DFT-PBEsol run on HfTiC(0 1 0) surface (space group Cmmm), 11.5 Å film finished: specific surface energy = 2.7 J m-2
DFT-PBE run on In₂S₂Se(1 0 0) surface (space group C2), 14.8 Å film finished: specific surface energy = 0.3 J m-2
DFT-PBE run on δ′-NbN(101̄0) surface (space group P6₃/mmc), 5.1 Å film (remark: doubtful: it includes the strain energy of another functional's geometry) finished: specific surface energy = 2.2 J m-2
DFT-PBEsol run on CoNiGeSi (space group Pmm2), (110) surface, 4.4 Å film finished: specific surface energy = 1.3 J m-2
PW91 run on NbP (space group I41md), (110) surface, 4.7 Å film (remark: doubtful: it includes the strain energy of another functional's geometry) finished: specific surface energy = 2.0 J m-2
DFT-PBEsol run on InGaO₃(0001) surface (space group R3̄), 9.4 Å film finished: specific surface energy = 1.2 J m-2
MACE-MPA-0 (machine-learned potential) run on ZrTa2C3 (space group P-3m1), (10-10) surface, 5.5 Å film finished: specific surface energy = 3.4 J m-2
MACE-MPA-0 (machine-learned potential) run on rock-salt CeS(1 1 0) surface, 11.9 Å film finished: specific surface energy = 1.1 J m-2
PET-OMat-S (machine-learned potential) run on MoC (space group P63/mmc), (10-10) surface, 10.0 Å film finished: specific surface energy = 2.1 J m-2
PBE+D3 run on defect stannite ZnIn₂Se₄(1 0 1) surface, 15.3 Å film (remark: doubtful: it includes the strain energy of another functional's geometry) finished: specific surface energy = 0.6 J m-2
PBE+D3(BJ) run on InGa₂AsSb₂(112̄0) surface (space group P3m1), 6.5 Å film (remark: doubtful: it includes the strain energy of another functional's geometry) finished: specific surface energy = 0.7 J m-2
DFT (r2SCAN) run on FeGa₃(0 0 1) surface (space group P4₂/mnm), 6.6 Å film (remark: doubtful: it includes the strain energy of another functional's geometry) finished: specific surface energy = 1.9 J m-2
DFT-PBEsol run on Au(0 0 1) surface (space group Fm3̄m), 10.2 Å film finished: specific surface energy = 1.2 J m-2; vs measured: Au (Fm-3m): mean surface energy = 1.4 J/m² (solid-vapor)
MACE-MPA-0 (machine-learned potential) run on Ni₆AuCu₂Sn₃(101̄0) surface (space group P3̄m1), 3.6 Å film finished: specific surface energy = 1.3 J m-2
DFT-PBEsol run on zinc-blende GaSb (space group F-43m), (110) surface, 13.0 Å film finished: specific surface energy = 0.6 J m-2
rigid-ion Morse (force field) run on cuprite (Cu₂O), (1 1 1) slab, 7.4 Å film finished: specific surface energy = 0.7 J m-2
BLYP run on NiAs-type CrSe(101̄0) surface, 13.1 Å film (remark: not the ground state; doubtful: it includes the strain energy of another functional's geometry) finished: specific surface energy = 0.2 J m-2
DFT-PBEsol run on rutile HfO₂(0 0 1) surface, 6.4 Å film finished: specific surface energy = 1.7 J m-2
DFT-PBEsol run on ilmenite-type MnNiO₃(0001) surface, 13.7 Å film (remark: not the ground state; doubtful: it includes the strain energy of another functional's geometry) finished: specific surface energy = 1.0 J m-2
DFT-PBEsol run on Sc₄InN₅(1 0 0) surface (space group C2/m), 13.8 Å film finished: specific surface energy = 3.3 J m-2
DFT-PBEsol run on PdSe(112̄0) surface (space group P6₃/mmc), 5.7 Å film finished: specific surface energy = 0.6 J m-2
DFT-PBE run on AuCuSn₈(0 1 0) surface (space group C222), 11.8 Å film finished: specific surface energy = 0.3 J m-2
DFT-PBEsol run on ZrTiO₄(1 0 0) surface (space group I4̄m2), 7.8 Å film finished: specific surface energy = 0.7 J m-2
SCAN run on Ga2Al3As5 (space group Cm), (11-20) surface, 6.0 Å film (remark: doubtful: it includes the strain energy of another functional's geometry) finished: specific surface energy = 0.9 J m-2
PET-OMAD-S (machine-learned potential) run on CdZnSSe(112̄0) surface (space group P3m1), 6.2 Å film finished: specific surface energy = 0.4 J m-2
MACE-MPA-0 (machine-learned potential) run on NaCl-type LaSb(0 0 1) surface, 9.8 Å film finished: specific surface energy = 0.5 J m-2
DFT-PBE run on anatase TiO₂(1 1 0) surface, 4.0 Å film finished: specific surface energy = 1.4 J m-2; vs measured: TiO2 (anatase, I41/amd): mean surface energy = 0.7 J/m²
DFT (LDA) run on HfTiN₂(112̄0) surface (space group P6̄m2), 4.5 Å film finished: specific surface energy = 3.1 J m-2
revTPSS run on alpha-SrSi₂(0 0 1) surface, 4.9 Å film (remark: doubtful: it includes the strain energy of another functional's geometry) finished: specific surface energy = 0.9 J m-2
SevenNet-l3i5 (machine-learned potential) run on MnCoAl₂(1 1 0) surface (space group P4/mmm), 5.9 Å film finished: specific surface energy = 1.6 J m-2
r²SCAN+D3(BJ) run on rock-salt CdO(0 0 1) surface, 14.1 Å film (remark: doubtful: it includes the strain energy of another functional's geometry) finished: specific surface energy = 1.0 J m-2; vs measured: CdO (Fm-3m): mean surface energy = 0.5 J/m² (rough surface enthalpy from heat of dissolution of powder, heat of solution calorimetry)
DFT (r2SCAN) run on CaCuP(112̄0) surface (space group P6₃/mmc), 4.0 Å film finished: specific surface energy = 1.1 J m-2